First-principles data

crystal, symmetry, theory, result
Cr3W6Re2, C2/m, PBEsol, θD from the mean sound velocity 388.1 K
Ti3TaRu3Co, P4mm, PBEsol, cell parameter a 3.045 Å; c 12.18 Å; mass density 10.10 g/cm3; average nearest-neighbor distance 2.622 Å